Calculated properties

* the gas-phase dissociation ZnCl2(OH2) → ZnCl2 + H2O: r²SCAN-D4//ωB97X-D3(BJ) (remark: not checked against measurements) BDE at 0 K 0.57 eV
* dissociation of gaseous BiS into Bi and S atoms: PBE0-D3(BJ)//ωB97X-D3(BJ) (remark: not checked against measurements) BDE at 0 K 3.37 eV
* the gas-phase dissociation GaCl2(dmae) → GaCl(dmae) + Cl, dmae: 2-dimethylaminoethoxo: ωB97M-V//ωB97X-D3(BJ) (remark: not checked against measurements) BDE at 0 K 4.56 eV
* reaction SiFI$_{2}$(g) → SiFI(g) + I(g): ωB97M-V//ωB97X-D3(BJ) (remark: not checked against measurements) BDE at 0 K 1.20 eV
* the gas-phase dissociation Al(iBu) → Al + iBu: B2GP-PLYP-D3(BJ)//ωB97X-D3(BJ) (remark: not checked against measurements) BDE at 0 K 2.76 eV
* the gas-phase dissociation In(O2CH)2 → In(O2CH) + O2CH: r²SCAN-D4//ωB97X-D3(BJ) (remark: not checked against measurements) BDE at 0 K 2.15 eV
* the gas-phase dissociation Co(CO)2(NO)(N2) → Co(CO)2(NO) + N2: r²SCAN-D4//ωB97X-D3(BJ) (remark: not checked against measurements) BDE at 0 K 0.83 eV
* gas-phase dissociation SnMe3(O2CH) → SnMe2(O2CH) + CH3: r²SCAN-D4//ωB97X-D3(BJ) (remark: not checked against measurements) BDE at 0 K 2.68 eV
* gas-phase dissociation CoCl2(NCMe) → CoCl2 + MeCN, NCMe: acetonitrile: r²SCAN-D4//ωB97X-D3(BJ) (remark: not checked against measurements) BDE at 0 K 0.92 eV
* gas-phase dissociation B(allyl)Cl2 → BCl2 + allyl: ωB97M-V//ωB97X-D3(BJ) (remark: not checked against measurements) BDE at 0 K 3.89 eV
* gas-phase dissociation Cu(acac)(N2) → Cu(acac) + N2, acac: acetylacetonato: B2GP-PLYP-D3(BJ)//ωB97X-D3(BJ) (remark: not checked against measurements) BDE at 0 K 0.84 eV
* gas-phase dissociation Mo(C4H6)(CO) → Mo(CO) + 1,3-C4H6, ligand: butadiene: ωB97M-V//ωB97X-D3(BJ) (remark: not checked against measurements) BDE at 0 K 2.84 eV
* Cu–CO bond cleavage in gas-phase Cu(CO): PBE0-D3(BJ)//ωB97X-D3(BJ) (remark: not checked against measurements) BDE at 0 K 0.54 eV
* reaction LaCl$_{3}$(C$_{2}$H$_{4}$)(g) → LaCl$_{2}$(C$_{2}$H$_{4}$)(g) + Cl(g): r²SCAN-D4//ωB97X-D3(BJ) (remark: not checked against measurements) BDE at 0 K 4.62 eV
* gas-phase dissociation EtNH2 → NH2CH2CH2 + H, parent molecule: ethylamine: CCSD(T)//ωB97X-D3(BJ) (remark: not checked against measurements) BDE at 0 K 4.30 eV
* gas-phase dissociation MoMeF5 → MoF5 + CH3: CCSD(T)//ωB97X-D3(BJ) (remark: not checked against measurements; some of this molecule's thresholds have a large triples correction) BDE at 0 K 1.09 eV
* gas-phase dissociation WF5(OEt) → WF5 + OEt: B2GP-PLYP-D3(BJ)//ωB97X-D3(BJ) (remark: not checked against measurements; a structure keeps a stray imaginary mode) BDE at 0 K 4.11 eV
* gas-phase dissociation FeCpCl(CO)2 → FeCl(CO)2 + Cp: B2GP-PLYP-D3(BJ)//ωB97X-D3(BJ) (remark: not checked against measurements; a ground state's spin is unsure; spin-contaminated) BDE at 0 K 3.33 eV
* gas-phase dissociation SeH(NMe2) → SeH + NMe2: B2GP-PLYP-D3(BJ)//ωB97X-D3(BJ) (remark: not checked against measurements) BDE at 0 K 2.00 eV
* the gas-phase dissociation Fe(CO)4(NCMe) → Fe(CO)3(NCMe) + CO, NCMe: acetonitrile: ωB97M-V//ωB97X-D3(BJ) (remark: not checked against measurements; the double hybrid and the other functionals disagree) BDE at 0 K 0.95 eV
* gas-phase dissociation Se(NH2)(OiPr) → Se(NH2) + OiPr: r²SCAN-D4//ωB97X-D3(BJ) (remark: not checked against measurements) BDE at 0 K 2.12 eV
* gas-phase dissociation BMe2(SMe) → BMe(SMe) + CH3: CCSD(T)//ωB97X-D3(BJ) (remark: not checked against measurements) BDE at 0 K 4.30 eV
* reaction BaCl$_{2}$(g) → BaCl(g) + Cl(g): B2GP-PLYP-D3(BJ)//ωB97X-D3(BJ) (remark: not checked against measurements) BDE at 0 K 4.86 eV
* gas-phase dissociation AlH2(tBu) → AlH2 + tBu: CCSD(T)//ωB97X-D3(BJ) (remark: not checked against measurements) BDE at 0 K 2.95 eV
* the gas-phase dissociation MnBr2 → MnBr + Br: PBE0-D3(BJ)//ωB97X-D3(BJ) (remark: not checked against measurements) BDE at 0 K 3.90 eV
* gas-phase dissociation Me2SO → CH3SO + CH3, parent molecule: dimethyl sulfoxide: PBE0-D3(BJ)//ωB97X-D3(BJ) (remark: not checked against measurements) BDE at 0 K 2.17 eV
* gas-phase dissociation CuCp(PF3) → CuCp + PF3: B2GP-PLYP-D3(BJ)//ωB97X-D3(BJ) (remark: not checked against measurements) BDE at 0 K 2.09 eV
* gas-phase dissociation Al(CH2tBu)Cl2 → Al(CH2tBu)Cl + Cl: ωB97M-V//ωB97X-D3(BJ) (remark: not checked against measurements) BDE at 0 K 5.18 eV
* reaction W(O)H(g) → WO(g) + H(g): CCSD(T)//ωB97X-D3(BJ) (remark: not checked against measurements; some of this molecule's thresholds have a large triples correction; a ground state's spin is unsure) BDE at 0 K 2.58 eV
* bond scission in a free P(CF$_{3}$)$_{2}$ molecule to form P(CF$_{3}$) and CF$_{3}$: r²SCAN-D4//ωB97X-D3(BJ) (remark: not checked against measurements) BDE at 0 K 2.64 eV
* gas-phase dissociation Ta(NtBu)H2 → TaH2 + NtBu: B2GP-PLYP-D3(BJ)//ωB97X-D3(BJ) (remark: not checked against measurements; a ground state's spin is unsure) BDE at 0 K 6.76 eV
* gas-phase dissociation MoOCl(OiPr) → MoO(OiPr) + Cl: ωB97M-V//ωB97X-D3(BJ) (remark: not checked against measurements) BDE at 0 K 4.37 eV